Sn3Ag2Pd2 in No. 38; DFT-HSE06; calculated Eg: 0.0 eV
Rh2CoAl4 in P4/mmm; DFT-PBEsol; formation energy per atom: -0.8 eV/atom
Ca3GeO5 in No. 140; SevenNet-0 (machine-learned potential); wavenumber of the lowest-lying optical phonon at the Brillouin zone centre (negative if imaginary): -159.6 cm⁻¹
GaHfMg2 in No. 123; MACE-MPA-0 (machine-learned potential); Hill-averaged shear modulus GH: 46.79 GPa; modulus of elasticity (Hill average): 113.4 GPa; C11: 105.4 GPa; C12: 56.97 GPa; C13: 41.39 GPa; C33: 102.2 GPa
InHf4C2Sb in No. 187, at 5 GPa; DFT-HSE06 (remark: doubtful: the average over energy may be far from the value at the Fermi level itself, and can even change the other way); DOS near EF (about ±0.2 eV): 0.247 states/eV per atom
Sr3Sb2O8 in R-3m, +1% biaxial strain in the (0001) plane; DFT-r2SCAN; electron effective mass m*: 0.40 m_0
Al5Co2Sc in No. 139; N12; DOS near EF (about ±0.2 eV): 0.559 states/eV per atom
TiS3 in No. 63; PBEsol+DMFT; maximum dynamically screened moment of a d shell in the paramagnetic state: 0.000 μ_B; instantaneous d-shell moment (maximum over sites): 1.455 μ_B